Simulation summary

[GGA-PBE] Zr2LaKO6 in Amm2: calculated energy band gap = 3.3 eV
[DFT-LDA] CuAlF2Cl2 in P4mm (remark: doubtful; without LO-TO splitting): highest Γ-point phonon frequency = 725 cm⁻¹